DFT results

formula & case & method & remark & Bader charge of Al (ground state) [e] & Bader charge of Al (with the core hole, counting its charge) [e] \\
\hline
bare alpha-Al$_{2}$O$_{3}$ (0001) & surface Al atom (bonded to 3 O, and to Br of the adsorbate; 0.5 Å above the adsorbate-free surface's top heavy atom) beside reacted SiBr4 (split into Br3Si (on Al and O) and Br (on Al)), coverage 0.73 × 10¹⁴ cm⁻² & r2SCAN on r2SCAN+rVV10 geometries & other products may be lower & 2.46 & 2.81 \\
bare AlN (10$\bar{1}$0) substrate & surface Al atom (bonded to 3 N, and to Cl of the adsorbate; 0.1 Å above the adsorbate-free surface's top heavy atom) beside reacted MoO2Cl2 (split into ClMoO2 (on Al and N) and Cl (on Al)), coverage 1.08 × 10¹⁴ cm⁻² & r2SCAN on r2SCAN+rVV10 geometries & other products may be lower & 2.40 & 2.66 \\